DFT results

crystal, symmetry, system, theory, remark, result
tetragonal perovskite PbTiO3, -, "S dopant on an O site, substitution at the 1b Wyckoff site, 1-fold coordinated by titanium, mean distance 1.76 Å, chemical potentials set to those of the pure elements", hybrid DFT (HSE06), not checked against measurements, ΔH_f (E_F = E_VBM + E_g/2) 3.06 eV; stable charge state q at midgap E_F 0.00 e; formation energy at the VBM for charge state 0 3.06 eV
O_i in a-In2O3, -, "defect charge state -1, O forming 2.16, 2.29 and 2.32 Å bonds with In", DFT (r2SCAN), a learned potential made the glass, Bader charge of that O -0.97 e
"4-atom In cluster on Ru(0001), with a full layer of H in fcc hollows", -, no reaction with the surface, RPBE, the same calculation in r2SCAN+rVV10 missed its lab check, energy of the heaped or upright form less the flat-lying form 0.19 eV
Ir2P, Fm-3m, -, TASK, not checked against measurements; the lattice has imaginary phonons at 295 K in one or more functionals, "specific Sharvin conductance, (001) plane 0.796 ×10¹⁵ S/m²; specific Sharvin conductance, (110) plane 0.823 ×10¹⁵ S/m²; specific Sharvin conductance, (111) plane 0.844 ×10¹⁵ S/m²; ⟨G/A⟩ in the ballistic limit, averaged over all plane normals 0.819 ×10¹⁵ S/m²"
W(NtBu)2(NMe2)2 adsorbed on amorphous SiO2 with 4.1 Si-CH3 per nm², -, "molecular adsorption, coverage 0.34 nm⁻²", r2SCAN+rVV10, "one small patch, and a learned potential made the glass", "adsorbate charge state from Bader charge analysis (net charge, electron gain negative) 0.02 e; VL shift upon adsorption 0.04 eV"
amorphous oxide with a metal composition of In:Ga:Zn = 1:3:6, -, "Zn atom (with a share of the trapped electrons; neighbours O at 2.00, 2.07 and 2.21 Å; nearest metal Zn at 2.58 Å; 1.59 Å from the defect) at an O vacancy (charge 0; the missing O was bonded to 1 Ga and 3 Zn; nearest metals Zn at 1.4 Å, Zn at 1.6 Å, Zn at 2.0 Å, Ga at 2.5 Å and Zn at 2.9 Å)", LAK ΔSCF on r2SCAN geometries, not checked against measurements; a learned potential made the glass, Zn 2p binding energy relative to the average for zinc in the defect-free film 0.07 eV
the gas-phase dissociative ionization e⁻ + WBr2 → WBr⁺ + Br + 2 e⁻, -, -, ωB97M-V//ωB97X-D3(BJ), not checked against measurements, thermochemical threshold at 0 K 11.65 eV
monoclinic HfO2, "P21/c, No. 14", "H–C defect pair (H_i–C_O), at the O site with 4 Hf neighbors (average distance 2.20 Å), spin moment 1 μB in the -2 charge state and 0 μB in the -3 charge state", r2SCAN + one-dimensional multiphonon theory with HSE06 coupling, "one charge is never the lowest (negative U); the pair isn't bound at some charges; such values missed their lab check badly, and real capture can be far faster", electron capture cross section by direct multiphonon emission at 300 K for the defect in charge state -2 5.2e-23 cm²
"Si(100)-(2×1), with one H on each dimer atom", -, "tricarbonyl(trimethylenemethane)ruthenium adsorbed on a full inhibitor layer of butylphosphonic acid (bound by BuPO3H2 + H* → PC4H10O3* + H2; 5.1 per nm²), 1.18 nm² cell", transition-state theory on optB88-vdW//r2SCAN+rVV10, not checked against measurements; with estimated vibrations, "150 °C rate constant for desorption as the intact molecule, as log10(k/s⁻¹) 10.3; 250 °C rate constant for desorption as the intact molecule, as log10(k/s⁻¹) 11.7; 350 °C rate constant for desorption as the intact molecule, as log10(k/s⁻¹) 12.6"
reaction Ta((CH3)3CN)N* → TaN* + (CH3)3CN* on N-terminated ε-TaN(10-11), -, -, r2SCAN+rVV10//rev-vdW-DF2, "the same calculation in rev-vdW-DF2 missed its lab check; no saddle, and the path may rise further", "maximum energy along the proposed reaction path, relative to the adsorbed reactant 1.31 eV"
HfVSi, "P4/nmm, No. 129", geometry optimized at the r²SCAN level, DFT-PBEsol, -, v_F (Fermi-surface average) 4.59 ×10⁵ m/s
planar-constrained hexagonal h-GaN with 25% of the cations replaced by Yb, -, "fully relaxed, single Ga36Yb12N48 SQS", HSE06 on r2SCAN+rVV10 geometries, not checked against measurements, relative energy (wurtzite phase = 0) 307.7 meV per formula unit
regular Si-O bond near the interface of nitrided SiO2 on 4H-SiC(11-20), -, "0.7 Å into the amorphous SiO2 from interface 1, total charge 0, reaction: Si-O + HF → Si-F + H-O", hybrid DFT (HSE06), one path at one site in one model; an end point may not be fully relaxed; the path dips below its end; not checked against measurements, E_TS − E_FS 0.15 eV; ΔE_rxn 0.96 eV
zircon-type HfSiO4, -, "In dopant on a Hf site, optimal growth conditions for doping, In at -2.98 eV and Hf at -9.33 eV on a chemical-potential scale where the pure elements are 0", r2SCAN with HSE06 band edges, not checked against measurements, formation energy at the VBM for charge state +1 2.73 eV; formation energy at the VBM for charge state -1 3.43 eV; ΔH_f (E_F = E_VBM + E_g/2) -0.19 eV
O-deficient orthorhombic Pca2_1 ZrO2 with uncompensated vacancies on 1.56% of the O sites, -, "(111) film, biaxial misfit strain -2%, Zr32O63 computational cell, one domain, axis 1 longest, P defined relative to fluorite and pointing along axis 3", DFT (r2SCAN), not checked against measurements, elastic constant C44 89 GPa; elastic constant C55 94 GPa; elastic constant C66 132 GPa
a-InGaZnO4 (cooling rate 3 K/ps), -, "O atom (neighbours Zn at 1.98 Å (which has 4 O), In at 2.03 Å (4 O), In at 2.13 Å (6 O); 2.42 Å from the defect) at an O vacancy (charge +2; the missing O was bonded to 1 In, 1 Ga and 2 Zn; nearest metals Zn at 2.1 Å, Zn at 2.3 Å, In at 2.5 Å, Zn at 3.0 Å and Ga at 3.1 Å)", r2SCAN ΔSCF, "not checked against measurements; a learned potential made the glass; includes a lasting rearrangement of the glass; without the cell's charged background, about 0.2 eV higher per unit of positive charge", O 1s binding energy relative to the average for oxygen in the defect-free film 0.38 eV